Crystal, Symmetry, Case, Method, Calculated band gap [eV]
CaMnSiCO6, R3, -, HSE06, 4.28
LaLu2Cu, P4mm, -, r2SCAN+SOC, 0.00
tetragonal silicon disulfide, I-42d, under +2.25% shear between [110] and [001], SCAN+rVV10, 3.35
Ru2Al3, I4/mmm, "-4.5% biaxial strain in (110), no Poisson relaxation", revTPSS, 0.00
LaCoP, I4_1md, +0.8% equibiaxial strain in (001), HSE06, 0.00
Sr2Ni2GaGe, P4mm, -, HSE06, 0.00
HfTiB4, P6/mmm, -, PBEsol, 0.00
Sc2GeC, R3m, -, LDA, 0.00
Ba3Sr3P3ICl2, Cm, -, HSE06, 2.17
Zn2SSe, P3m1, uniaxial strain ε = +2.25% along [0001], GLLB-SC, 2.48
Ag2WS4, I-42m, "+3% uniaxial strain along [100], other dimensions held", TASK, 1.56
TaTiN2, Pmc2_1, -, HSE06, 0.00
Na3InI2Cl4, P-1, +2% equibiaxial strain in (001), DD-r2SCANH, 4.68
HgAlSF, P3m1, -, DD-RSH-CAM, 2.11
Ruddlesden–Popper antiperovskite Li7O2Br3, -, -, LDA (VWN), 4.30
KAgF2, P63/mmc, +3% biaxial strain in the (11-20) plane, r2SCAN, 2.12